{"compound": "cubic perovskite PbSnO3", "space_group": "Pm-3m", "measured": "PbSnO3 (phase not stated): density = 8.1 g/cm³", "method": "GGA-PBE", "length of lattice vector a [Å]": 4.130, "D_calc [g/cm³]": 8.811, "⟨d_NN⟩ [Å]": 2.236}